* Fe-Co-Ni compound Fe₅Co₄Ni (space group P4/m, #83): HSE06 density of states within about 0.2 eV of the Fermi level 0.261 states/eV per atom, spin polarisation near the Fermi level -11.50 %, largest spin moment on one atom 3.432 μB
* chalcopyrite CdSiAs₂ (space group I-42d, #122), Se_Cd, site fraction 1/10: MACE-MPA-0 (machine-learned potential) substitution energy 1.49 eV
* CaLa₃Se₄ (calcium lanthanum selenide) (space group Cmmm, #65), I_Se (next to 2 Ca and 4 La), site fraction 1/16: r2SCAN lattice constant a 8.659 Å, lattice constant b 12.19 Å, lattice constant c 4.279 Å, mean distance from the doped site to its 6 nearest neighbours 3.213 Å, change in volume per atom 1.151 %
* Ba-Pd-In compound BaPdIn (space group P-62m, #189): SevenNet-0 (machine-learned potential) elastic constant C44 17.57 GPa, Poisson's ratio (Hill average) 0.408, longitudinal speed of sound in a polycrystal 2.614 km/s, transverse speed of sound in a polycrystal 1.030 km/s, elastic Debye temperature 114.5 K
* Pd₅Na₁₀S₉O (space group P1, #1), widely separated impurity pair: vdW-DF-cx (remark: doubtful: it includes the strain energy of another functional's geometry) interaction energy of the pair (negative for attraction) -0.130 eV
* Cs₂UBr₆ (cesium uranium bromide) (space group Fm-3m, #225): HSE06 (remark: doubtful) computed widest gap near the Fermi level 3.050 eV
* TiV₂Si₆ (titanium vanadium silicide) (space group C222, #21), (001) face, 6.4 Å thick film: r2SCAN+D3(BJ)-ATM density of states within about 0.2 eV of the Fermi level 0.359 states/eV per atom, spin polarisation near the Fermi level -0.42 %, largest spin moment on one atom 1.453 μB
* CuMn₂As₂O₈ (space group P-1, #2), neutral Hᵢ, pure-element reservoirs, 26-atom supercell: vdW-DF2 (remark: doubtful: it includes the strain energy of another functional's geometry) formation energy 0.34 eV
* AgCd₂GaSe₄ (silver cadmium gallium selenide) (space group Cm, #8): HSE06 volume 27.2 Å³/atom
* LaCaPTe (space group R3m, #160), (11-20) face, 10.8 Å thick film: r2SCAN electron affinity 2.98 eV
* InBa₃Se₄Cl (space group I4/mcm, #140), neutral Inᵢ, 36 atoms per supercell: HSE06 (remark: doubtful: a missing or small moment may come from starting with too little spin, or none) computed widest gap near the Fermi level 1.397 eV, computed gap between filled and empty levels 0.000 eV
* Al₆GaP₄As₃ (space group R3m, #160), neutral Hᵢ, pure-element reservoirs, 42-atom supercell: r2SCAN formation energy 1.90 eV
* GaTeSiAs (space group P3m1), sheet, 2 layers: r2SCAN+D4 (remark: doubtful) ionization potential 5.61 eV
* Pd-Au-In compound PdAuIn₄ (space group P4/mmm, #123), (101) face, 7.4 Å thick film: vdW-DF3-opt2 work function 4.29 eV
* BaEuFe₂O₅ (barium europium iron oxide) (space group P4/mmm, #123), neutral V_Fe, 36 atoms per supercell: PBEsol (remark: not the ground state) density of states within about 0.4 eV of the Fermi level 1.031 states/eV per atom, spin polarisation near the Fermi level 41.18 %, net spin moment of the cell 49.87 μB, largest spin moment on one atom 6.249 μB
* Rb₂PdP₂ (rubidium palladium phosphide) (space group Cmcm, #63), (100) face, 6.5 Å thick film: vdW-DF-C09 (remark: doubtful: it includes the strain energy of another functional's geometry) surface energy 0.37 J/m2